bare RuO2(110), ordered monolayer of the carboxylic acid C13H26O2 (R-COOH → RCOO* + H*, R = dodecyl, H* on a surface anion), 3.4 molecules per nm², 2 per cell by rev-vdW-DF2 (remark: r2SCAN+rVV10's magnetism here may be an artefact; without spin, though the layer may be magnetic) => number of gauche bonds in the tails 0 per cell, mean number of bonds to the surface 1.5 per molecule, mean bond length from the molecule's O to the surface's Ru 2.08 Å